First-principles data

With rev-vdW-DF2, we obtain for a sheet of scacchite (MnCl2) (R-3m) (1 layer) (remark: not the ground state) a mean distance to the nearest neighbour of 2.531 Å, a height between the outermost atoms of 2.797 Å and a lattice constant a of 3.653 Å.